Computed values

Compound	Symmetry	Case	Functional	Remark	Result
chlorinated (-111) facet of m-HfO2 carrying 9.2 Cl per square nanometre	-	reaction Hf(HCOO)4* → Hf vacancy + Hf(HCOO)4(g) at a top Hf atom (originally bonded to 4 O and 3 Cl), 1.31 nm^2 surface supercell	r2SCAN+rVV10	not checked against measurements; includes the strain of a crowded layer; may include a rearrangement of the surface	E_des of the etch product 4.19 eV
HfZrO4	Pc	F on O's site next to Si on Hf's site, an ordered alloy, in its lowest form at each charge	HSE06	not checked against measurements	change in defect formation energy at -1.5% volumetric strain under hydrostatic deformation, charge state +1, Fermi level at the VBM 96 meV; change in defect formation energy at +1.5% volumetric strain under hydrostatic deformation, charge state +1, Fermi level at the VBM -108 meV; formation energy at -2% (001) biaxial strain relative to the unstrained crystal, charge state +1, Fermi level at the valence band maximum 151 meV; formation energy at +2% (001) biaxial strain relative to the unstrained crystal, charge state +1, Fermi level at the valence band maximum -248 meV; change in defect formation energy at -1% strain under uniaxial stress along [100], charge state +1, Fermi level at the VBM 78 meV; change in defect formation energy at +1% strain under uniaxial stress along [100], charge state +1, Fermi level at the VBM -86 meV
protolytic elimination of H2 from SiH2Cl2 + H2O2 to form SiHCl2OOH in the gas phase	-	-	transition-state theory with Eckart tunneling on CCSD(T)//ωB97X-D3(BJ)	the same calculation in ωB97M-V missed its lab check on rates	log₁₀ of the rate coefficient in cm³ molecule⁻¹ s⁻¹ at 100 °C in the high-pressure limit -33.6; log₁₀ of the rate coefficient in cm³ molecule⁻¹ s⁻¹ at 200 °C in the high-pressure limit -29.6; log₁₀ of the rate coefficient in cm³ molecule⁻¹ s⁻¹ at 300 °C in the high-pressure limit -27.0; log₁₀ of the rate coefficient in cm³ molecule⁻¹ s⁻¹ at 400 °C in the high-pressure limit -25.0
SiF2CH3 adsorbed on Mo/Si-terminated tetragonal MoSi2(110)	-	-	rev-vdW-DF2	this method missed its lab check	E_f (vs. CH4(g), SiH4(g), HF(g), H2(g)) -3.27 eV
bixbyite In2O3	-	Mg(In) center, -1 charge state, on the C2 indium site	PBEsol	-	Mg self-force constant along the softest principal axis 6.2 eV/Å²; on-site force constant of Mg along the intermediate principal axis 7.8 eV/Å²; largest eigenvalue of the on-site force-constant matrix of Mg 8.4 eV/Å²
In-Ga-O in the amorphous phase (In:Ga at. ratio 3:1)	-	In atom (with a share of the trapped electrons; neighbours O at 2.07, 2.09 and 2.20 Å; nearest metal In at 2.71 Å; 3.1 Å from the defect) at an O vacancy holding one H (charge -1; as H on metal; the missing O was bonded to 3 In and 1 Ga; nearest metals In at 2.0 Å, Ga at 2.1 Å, In at 2.5 Å, In at 3.3 Å and In at 3.6 Å)	r2SCAN	not checked against measurements; a learned potential made the glass; it may ionize in a larger cell; metals trap two of the electrons, and in HSE06 such forms are almost never as stable as charge +1; includes a lasting rearrangement of the glass; without the cell's charged background, about 0.2 eV higher per unit of positive charge; with the core hole its sign may differ	In 1s BE shift (initial state only) vs. mean In BE of the defect-free film 0.03 eV; In 1s binding energy shift in the initial-state approximation, relative to the same atom without the defect 0.42 eV
zircon-type ZrSiO4	-	V(O)–V(Zr), lowest formation energy configuration for each q	DD-r2SCAN	not checked against measurements	lowest principal value of the defect elastic dipole, q = -2, Fermi energy at the valence-band maximum (expansion positive) 7.6 eV; P_2 (principal elastic dipole components ordered P_1 ≤ P_2 ≤ P_3, positive = expansive), q = -2, E_F = E_VBM 10.9 eV; P_max(q = -2, E_F = E_VBM), largest eigenvalue of the elastic dipole tensor (positive = expansion) 25.3 eV
amorphous Ta2O5 with 4.7 OH groups per square nanometer	-	reaction O-H* + ZrCp(NMe2)3 → O-Zr(C5H5)(NMe2)2* + HNMe2 (first ligand exchange), periodic surface cell, 1.27 nm²	RPBE//r2SCAN+rVV10	r2SCAN+rVV10 missed its lab check on barriers; no saddle was found; one patch of a glass that a learned potential made; the barrier from the intact adsorbed state is unknown	overall kinetic barrier for reaction and desorption (largest cumulative climb between any state and a later one) 0.00 eV
gas-phase oxidative addition Ru(chd)(CO)2 + H2O → RuH(chd)(OH)(CO)2	-	chd: 1,3-cyclohexadiene	transition-state theory with Eckart tunneling on PW6B95-D3(BJ)//ωB97X-D3(BJ)	the same calculation in ωB97M-V missed its lab check on rates; part of the path wasn't followed, so the barrier may be higher; may be far slower at low pressure	log₁₀ of the rate coefficient in cm³ molecule⁻¹ s⁻¹ at 100 °C in the high-pressure limit -29.2; log₁₀ of the rate coefficient in cm³ molecule⁻¹ s⁻¹ at 200 °C in the high-pressure limit -25.9; log₁₀ of the rate coefficient in cm³ molecule⁻¹ s⁻¹ at 300 °C in the high-pressure limit -23.7; log₁₀ of the rate coefficient in cm³ molecule⁻¹ s⁻¹ at 400 °C in the high-pressure limit -22.2
In-Zn-O in the amorphous phase (In:Zn at. ratio 2:1)	-	Zn atom (bonded to 5 O; 2.64 Å from the defect) at interstitial H (charge +1; as a hydroxyl; nearest metals Zn at 2.3 Å, In at 2.6 Å, In at 2.6 Å, Zn at 2.6 Å and In at 2.9 Å)	r2SCAN	such values missed their lab check; a learned potential made the glass; the sign means little, as η is near 1	⁶⁷Zn quadrupolar coupling constant C_Q 4.3 MHz; electric field gradient asymmetry parameter 0.97
hexagonal wurtzite AlN with compensating cation and N vacancies at sublattice site fractions of 4.17% and 4.17% respectively	-	Al46N46 supercell, cell shape and volume relaxed to zero stress	LDA	-	static dielectric tensor component ε_11 = ε_22 at constant strain (3 ∥ c) 7.96; static dielectric constant along c at fixed strain 10.26
aqueous conversion of [Cd(C4H4O6)(H2O)5] (capped trigonal prismatic, singlet, ligand bound by 1 alcohol OH and 1 carboxyl O, protonated at alcohol O and coordinated alcohol O) to [Cd(C4H4O6)(H2O)3] (octahedral, singlet, ligand bound by 1 alcohol OH and 2 carboxyl O, protonated at alcohol O and coordinated alcohol O)	-	balanced by liquid water; ligand, in any protonation state: L-tartrate	r2SCAN-D4/SMD//B3LYP-D4 with no outer waters	not checked against measurements	standard Gibbs energy change (ΔG°, 25 °C) -8.0 kJ/mol
amorphous InGaZnO4 quenched at 270 K/ps	-	O atom (bonded to 1 In, 1 Ga and 1 Zn; 2.58 Å from the defect) at an O vacancy holding one H (charge +1; as H on metal; the missing O was bonded to 2 In and 2 Zn; nearest metals Zn at 1.8 Å, Zn at 1.8 Å, In at 2.6 Å, In at 2.7 Å and Ga at 2.8 Å)	r2SCAN	not checked against measurements; a learned potential made the glass; without the cell's charged background, about 0.2 eV higher per unit of positive charge; with the core hole its sign may differ	O 1s BE shift (initial state only) vs. mean O BE of the defect-free film 0.00 eV; O 1s binding energy shift in the initial-state approximation, relative to the same atom without the defect 0.17 eV
SiC	P63mc, no. 186	substitutional F on the C site at the Si core of the basal 90° Shockley partial dislocation, 4H polytype, Burgers vector 1/3⟨1-100⟩, line along ⟨11-20⟩, glide plane (0001), core structure: glide set, with the double-period reconstruction, one defect per 12.3 Å of line	dielectric-dependent r2SCAN hybrid on r2SCAN geometries	the same calculation in r2SCAN missed its lab check in Si	segregation energy to the dislocation for charge state +1, sign chosen so that positive means attraction 2.39 eV
clean SnO2(110) (rutile)	-	reaction Sn* + ZrCl4(g) → [1 Zr in Sn's place]* + SnCl4(g) at a top Sn atom (originally bonded to 5 O), 1.29 nm^2 surface supercell	RPBE//r2SCAN+rVV10	not checked against measurements; sensitive to the slab's thickness	conversion reaction energy -0.82 eV
α-cristobalite SiO2(101) with a single-silanol density of 4.9 nm⁻²	-	band of the antisymmetric C-H stretch of CH3 bonded to N (the 3rd highest in wavenumber of 3 such; one mode per cell) at the reacting site after the step O-H* + Hf(NEtMe)4 → O-Hf(NEtMe)3* + HNEtMe, supercell cross-section 1.6 nm²	rev-vdW-DF2	such values missed their lab check in r2SCAN+rVV10; the product may have lower forms	harmonic vibrational frequency 2881 cm^-1